| crystal | symmetry | method | B0 [GPa] |
|---|---|---|---|
| SrNi2Si2N | No. 139 | r2SCAN | 135 |
| Mg4Cu | No. 127 | r2SCAN | 46 |
| BaSn2S3 | No. 11 | r2SCAN+rVV10 | 35 |
| chalcopyrite CdSiAs2 | I-42d | r2SCAN | 68 |
| MgWRu2 | Fm-3m | r2SCAN | 246 |
| Ca6Mg2Cd | P42/mnm | r2SCAN+rVV10 | 24 |
| Ti4N5 | C2/m | r2SCAN | 246 |
| CaMg2Rh | No. 62 | r2SCAN | 57 |
| Ba3YB9O18 | No. 176 | r2SCAN | 58 |
| TiNi6Zn | No. 65 | r2SCAN | 197 |
| InAlBi2 | I-42d | r2SCAN+rVV10 | 42 |
| Sr7AgPd24O32 | No. 204 | r2SCAN | 175 |
| MnCo3Ga2 | No. 65 | r2SCAN | 169 |
| CsMo2TcS3 | P21/m | r2SCAN | 32 |
| IrPt8Ga7Sn8 | No. 216 | r2SCAN | 122 |
| ZrTi3N4 | Cmmm | r2SCAN+rVV10 | 287 |